Calculated properties

* Ba impurity in Pd at T = 850 K: DFT (r2SCAN) grain boundary segregation free energy -1.266 eV, segregation energy at the most favourable site -1.746 eV, solute relaxation volume 16.845 Å3
* Sc in Cu at 850 K: DFT (r2SCAN) grain boundary segregation free energy -0.798 eV, segregation energy at the most favourable site -0.983 eV, solute relaxation volume 9.337 Å3
* Ba in Au at 550 K: DFT (r2SCAN) grain boundary segregation free energy -1.705 eV, segregation energy at the most favourable site -1.918 eV, solute relaxation volume 23.330 Å3
* Ga impurity in Pd at T = 650 K: DFT (r2SCAN) grain boundary segregation free energy -0.354 eV, segregation energy at the most favourable site -0.627 eV, solute relaxation volume -1.441 Å3
* Ge impurity in W at T = 400 K: DFT (r2SCAN) grain boundary segregation free energy -1.483 eV, segregation energy at the most favourable site -1.839 eV, solute relaxation volume -1.419 Å3
* Na in Ir at 700 K: DFT (r2SCAN) grain boundary segregation free energy -0.777 eV, segregation energy at the most favourable site -1.098 eV, solute relaxation volume 1.070 Å3
* S in Rh at 850 K: DFT (r2SCAN) grain boundary segregation free energy -1.658 eV, segregation energy at the most favourable site -1.963 eV, solute relaxation volume 2.115 Å3
* Tc impurity in Co at T = 400 K: DFT (r2SCAN) grain boundary segregation free energy -0.425 eV, segregation energy at the most favourable site -0.774 eV, solute relaxation volume 4.369 Å3
* Pd impurity in Ru at T = 500 K: DFT (r2SCAN) grain boundary segregation free energy -0.485 eV, segregation energy at the most favourable site -0.605 eV, solute relaxation volume 1.196 Å3
* In impurity in Ta at T = 450 K: DFT (r2SCAN) grain boundary segregation free energy -0.346 eV, segregation energy at the most favourable site -0.279 eV, solute relaxation volume 2.818 Å3
* Ti impurity in Rh at T = 400 K: DFT (r2SCAN) grain boundary segregation free energy -0.164 eV, segregation energy at the most favourable site -0.181 eV, solute relaxation volume 1.082 Å3
* Rh impurity in Ru at T = 900 K: DFT (r2SCAN) grain boundary segregation free energy -0.189 eV, segregation energy at the most favourable site -0.240 eV, solute relaxation volume 0.180 Å3
* I impurity in Ti at T = 500 K: DFT (r2SCAN) grain boundary segregation free energy -0.471 eV, segregation energy at the most favourable site -0.555 eV, solute relaxation volume 3.885 Å3
* Hg impurity in Pd at T = 450 K: DFT (r2SCAN) grain boundary segregation free energy -0.206 eV, segregation energy at the most favourable site -0.389 eV, solute relaxation volume 4.778 Å3
* B in Cu at 500 K: DFT (r2SCAN) grain boundary segregation free energy -1.482 eV, segregation energy at the most favourable site -1.694 eV, solute relaxation volume 10.308 Å3
* Rh in Mo at 400 K: DFT (r2SCAN) grain boundary segregation free energy -1.289 eV, segregation energy at the most favourable site -1.750 eV, solute relaxation volume -1.687 Å3